First-principles data

monoclinic ZrO2 (P21/c, #14), pair made of Zr-site Mg and H in an interstitial position (Mg_Zr–H_i), C1 geometry, q = -1 by DFT-r2SCAN → H-O bond distance at the defect site 0.989 angstrom, H···O distance from the defect H atom to the nearest acceptor it points toward 1.753 angstrom, total spin moment m_spin 0 Bohr magnetons
amorphous indium gallium zinc oxide with an atomic ratio of In:Ga:Zn = 5:1:3, Zn atom (with a share of the trapped electrons; neighbours O at 1.97, 1.97 and 2.03 Å; nearest metal In at 2.56 Å; 4.59 Å from the defect) at interstitial H (charge -1; as a hydroxyl; nearest metals Zn at 2.7 Å, In at 2.8 Å, In at 2.8 Å, In at 2.8 Å and Zn at 2.9 Å) by LAK ΔSCF on r2SCAN geometries (remark: not checked against measurements; a learned potential made the glass; it may ionize in a larger cell; metals trap two of the electrons, and in HSE06 such forms are almost never as stable as charge +1; includes a lasting rearrangement of the glass; without the cell's charged background, about 0.2 eV higher per unit of positive charge) → Zn 2p core-level binding energy shift relative to the Zn average in the defect-free film -0.15 eV
gas-phase silylation Nb((CH3)3CN)(N(CH3)2)3 + Si2H6 → Nb((CH3)3CN)(N(CH3)2)2(SiH3) + SiH3N(CH3)2 by ωB97X-D3(BJ) → ΔS_r(T = 298 K, P = 1 bar) 46.1 J/(mol K), ΔZPVE from reactants to products 2.8 kJ/mol
H⁻ production by DEA to gas-phase TiHF with TiF as the neutral fragment by r2SCAN-D4//ωB97X-D3(BJ) (remark: not checked against measurements) → 0 K thermochemical threshold energy 2.06 eV
amorphous Al2O3 film surface with an areal OH density of 7.2/nm², bis(ethylcyclopentadienyl)ruthenium adsorbed on a full inhibitor layer of acetic acid (bound by AcOH + OH* → C2H3O2* + H2O; 5.4 per nm²), 1.11 nm² supercell, gas pressure 10 Pa by transition-state theory on rev-vdW-DF2//r2SCAN+rVV10 (remark: not checked against measurements; crowded by its periodic images; one patch of a glass that a learned potential made; the reference layer relaxed to a lower form; the slab has a lower form; with estimated vibrations) → log10 θ_mol,eq (fractional, non-reactive) at 250 °C -8.1
thermal ALD of Mo on Mo(110) from MoI4, then CH3OH, doses: 10 Pa for 2 s then 100 Pa for 10 s, with 5 s purges by a mean-field microkinetic model on optB88-vdW//rev-vdW-DF2 (worse than guessing on published processes) (remark: this model missed its lab check; no growth of Mo; that may be false, as this functional puts deposition too far uphill) → net Mo atom uptake per ALD cycle at 100 °C 0.00 atoms/nm², net Mo atom uptake per ALD cycle at 200 °C 0.0079 atoms/nm²
gas-phase reaction TaCl4(NHMe) → TaCl4 + NHMe by a collision-limit estimate on CCSD(T)//PBE0-D3(BJ) (remark: not checked against measurements) → upper-bound log10 k(p→∞) at 200 °C, with k in s⁻¹ -18.1, upper-bound log10 k(p→∞) at 300 °C, with k in s⁻¹ -11.7, upper-bound log10 k(p→∞) at 400 °C, with k in s⁻¹ -7.2
methylated amorphous SiO2 (a model of SiOCH), with 2.8 Si-CH3 and 1.4 OH per nm², reaction Ru(tmm)(CO)3 → Ru(tmm)(CO)2* + CO (Ru(tmm)(CO)3 = tricarbonyl(trimethylenemethane)ruthenium), 1.45 nm² cell, gas at 10 Pa by transition-state theory on rev-vdW-DF2//r2SCAN+rVV10 (remark: this method missed its lab check on sticking probabilities; one patch of a glass that a learned potential made; the slab may have a lower form; with estimated vibrations) → log10 of the site-normalised net rate (s⁻¹) at 150 °C, parallel reactions not considered -15.7, log10 of the site-normalised net rate (s⁻¹) at 250 °C, parallel reactions not considered -12.8, log10 of the site-normalised net rate (s⁻¹) at 350 °C, parallel reactions not considered -10.9, log10 of the site-normalised net rate (s⁻¹) at 450 °C, parallel reactions not considered -9.4
La2Al3Ge4 (Cmce), r2SCAN structure, axes a < c < b by PBEsol + Boltzmann transport with a constant mean free path (remark: not checked against measurements) → transverse Lorentz-force magnetoresistance Δρ/ρ (mean over three axes, B × MFP = 100 T nm) 3.6 %, transverse Lorentz-force magnetoresistance Δρ/ρ (mean over three axes, B × MFP = 1000 T nm) 65 %, longitudinal orbital magnetoresistance Δρ/ρ at Bℓ = 100 T nm, averaged over three axes 1.7 %, longitudinal orbital magnetoresistance Δρ/ρ at Bℓ = 1000 T nm, averaged over three axes 23 %
Sn_In with added H near the a-HfO2/a-In2O3 interface, 6.6 angstroms inside the In2O3 (amorphous) from interface 1 by DFT-r2SCAN (remark: one site in one model; not checked against measurements) → binding energy of H relative to a free H atom (positive if bound), Fermi level at the VBM of amorphous In2O3 5.13 eV, E_b(H) at E_F = midgap of a-In2O3 (vs. free H atom, E_b > 0 means bound) 4.57 eV, E_b(H) at E_F = E_C of a-In2O3 (vs. free H atom, E_b > 0 means bound) 4.00 eV
gas-phase dissociative ionization e⁻ + Cu(NH2)(acac) → Cu(NH2)⁺ + acac + 2 e⁻, acac: acetylacetonato by ωB97M-V//ωB97X-D3(BJ) (remark: not checked against measurements) → 0 K thermochemical threshold energy 11.07 eV
gaseous FeCpH(CO)2⁺, doublet, cation of: dicarbonyl(cyclopentadienyl)hydridoiron by ωB97X-D3(BJ) → Hirshfeld charge q(Fe) 0.15 e, net Hirshfeld charge on the C₅H₅ ligand 0.46 e, Hirshfeld (stockholder) charge of the terminal H directly attached to the central Fe 0.02 e, stockholder (Hirshfeld) charge on each carbon monoxide ligand 0.18 e, Hirshfeld spin population on the Fe atom 0.94, Hirshfeld ρ_spin(Cp) 0.02